DFT results

| formula | symmetry | functional | remark | result |
|---|---|---|---|---|
| Sn3C4 | C2/m | DFT (PBEsol) | - | ΔHf 1.0 eV atom⁻¹ |
| Fe3Pt12Cu | P4/mmm | r²SCAN+rVV10 | not the ground state | near-Fermi-level density of states (DOS, window half-width ≈ 0.4 eV) 0.750 states/eV per atom; spin polarization P close to the Fermi level -14.14 %; largest atomic spin magnetic moment 3.566 Bohr magnetons |
| Fe6In2N | P4/mmm | DFT (PBEsol) | - | V/N 12 A^3/atom |
| Hf5Ga4 | P63/mcm | r2SCAN meta-GGA | - | ΔHf -0.5 eV atom⁻¹ |
| Sc8Fe2InGa5 | I4/mmm | DFT (PBEsol) | - | ΔHf -0.5 eV atom⁻¹ |
| TiPd2In | P4/mmm | HSE06 hybrid DFT | - | compression modulus 141 GPa |
| AgRhSe2 | R-3m | v2-sregTM | - | near-Fermi-level density of states (DOS, window half-width ≈ 0.2 eV) 0.183 states/eV per atom; mean Fermi velocity ⟨vF⟩ 2.259 10⁵ m/s |
| TiVO4 | Pmc21 | DFT (PBEsol) | - | V/N 16 A^3/atom |